crystal & space group & theory & remark & theoretical direct band gap [eV] & experiment \\
\hline
chalcopyrite AgAlS$_2$ & - & r2SCANh & - & 3.21 & band gap 3.13 eV (chalcopyrite) \\
LiOH & P4/nmm & r2SCAN & - & 4.86 & - \\
PbFeO(BO3) & Pnma & LDA & - & 0.12 & - \\
Tl$_3$CuNb$_2$Se$_{12}$ & P2$_1$/c & HSE06+D3 & D3 may have made this false & 1.69 & - \\